With r2SCAN+rVV10, we obtain for TiN(100), bare before modification, with each of 11.2 N per nm² replaced by 2 O (0.71 nm² cell) (remark: a rebuilt layer, which a real surface needn't reach; from a provisional projection) a mean O–Ti pair ICOHP for added O located more than 0.6 Å below the topmost of its 3 bonded Ti of -4.38 eV and an average ICOBI(O–Ti) (added O bound to 3 Ti, one or more of which sit over 0.6 Å above it) of 0.63.